DFT results

We ran DFT-PBE on a neutral H interstitial in Mo3B2 [P4/mbm] (30-atom cell, B-rich) and found that its formation energy E_f is 0.94 eV.

We ran rSCAN on cubic SnCsBr3 [Pm-3m, cubic] and found that its calculated VBM–CBM gap is 0.69 eV.

We ran DFT-PBE on ordered Sr0.25Ca0.75Mg2 [P3m1, trigonal] and found that its crystallographic density D_x is 1.916 g/cm^3, its ⟨d_NN⟩ is 3.284 angstrom, its unit cell dimension a is 6.303 angstrom, its lattice parameter c is 10.13 angstrom, its mean interatomic distance between calcium and its 16 nearest neighbouring atoms is 3.709 angstrom and its mean interatomic distance between strontium and its 16 nearest neighbouring atoms is 3.731 angstrom.

When V_Sr[0] in cubic TiSrO3 (40-site supercell) is calculated with TPSS, the calculated width of the largest electronic gap close to E_F is 2.104 eV and the calculated electronic gap between occupied and empty levels is 0.000 eV. Measurements on undoped TiSrO3 (Pm-3m) find a band gap of 3.2 eV (298 K).

We ran HSE06@PBE on ordered Ge0.5Si0.5C(11-20) surface [R3m, rhombohedral] (d_slab = 9.5 Å, hydrogen termination) and found that its electron affinity is 2.30 eV.

We ran DFT-PBE on a sheet of ordered Hf0.5Ti0.5S2 and found that its unit cell dimension a is 3.546 angstrom, its cell parameter along the b axis is 6.131 angstrom and its geometric thickness (center to center of the outermost atoms) is 2.898 angstrom.

We ran DFT-PBEsol on MgCa2P2O8 [R-3m, rhombohedral] (remark: doubtful: the cell and its end members may not have kept one structure) and found that its formation energy referenced to the R-3m phases of Ca3P2O8 and Mg3P2O8 is 28.53 meV per atom.

When the (100) surface of MgCd4Se5 [I-4m2] (8.6 Å film) is calculated with PBE+D3(BJ), the IP is 5.73 eV.

When a neutral Zr vacancy (site 2 of 2) in Zr3TaC4 [R-3m] (32-atom cell, from the pure elements) is calculated with DFT-PBEsol (remark: doubtful: it includes the strain energy of another functional's geometry), the formation energy E_f is 9.32 eV.

We ran MACE-MPA-0 (machine-learned potential) on H_O (1-fold site) in ordered Zn2Sn0.5Si0.5O4 [F-43m, cubic] (site fraction 1/32) and found that its energy of substitution is 3.70 eV.

When the (100) surface of stishovite (SiO2) [P42/mnm] (6.3 Å film) is calculated with HSE06@PBE, the IP is 10.09 eV. In experiments on SiO2 (amorphous), the ionisation energy is 9.4 eV.

We ran DFT-PBE on the (110) surface of TiMnZnPb [Pmm2] (9.4 Å film) (remark: doubtful: it includes the strain energy of another functional's geometry) and found that its specific surface energy is 0.51 J/m^2.

We ran WC on V_Al[0] (next to 1 As and 3 Bi) in GaAl3As3Bi [R3m, rhombohedral] (32-site supercell) (remark: doubtful: the moment doesn't fit the electron count, so bands are partly filled on this k-mesh) and found that its net spin magnetic moment per cell is 0.877 μB and its maximum local spin moment is 0.162 μB.

When ordered Sc0.6In0.4N(100) surface [C2/m, monoclinic] (film 4.6 angstroms in thickness) is calculated with PET-OMAD-S (machine-learned potential), the specific surface energy is 2.43 J/m^2.

We ran DFT-PBE on V_Ta[0] in Ta2O5 [Cmmm, orthorhombic] (42-atom supercell at +1.5% (001) epitaxial strain) (remark: doubtful) and found that its calculated width of the largest electronic gap close to E_F is 1.683 eV. Experimentally, undoped Ta2O5 (phase not stated) has a band gap of 4.2 eV (300 K).

When ordered Hf0.5Ti0.5SnS4 [C2/m, monoclinic] is calculated with MACE-MPA-0 (machine-learned potential), the isotropic shear modulus μ (Hill approximation) is 24.28 GPa, the isotropic Young's modulus in the Voigt–Reuss–Hill (VRH) scheme is 61.93 GPa, the largest normal-mode wavenumber at the simulation cell's Brillouin-zone center is 325.5 cm⁻¹, the formation energy referenced to the Imma phases of TiSnS4 and HfSnS4 is 1.450 meV per atom, the ν (Hill average) is 0.275 and the v_L (polycrystal) is 4.248 km s⁻¹.